Simulation summary

1. CoRuCuAl₂ in Pmn2₁, SL with (m, n) = (2, 2): HSE06 hybrid DFT theoretical bandgap 0.00 eV
2. TiNi₂Si₂ in I4/mmm: DFT-LDA theoretical bandgap 0.00 eV
3. In₂Au₄BiSb in Amm2, SL with (m, n) = (1, 1): HSE06 hybrid DFT theoretical bandgap 0.00 eV
4. KAlO2 in P63/mmc: HSE06 hybrid DFT theoretical bandgap 6.33 eV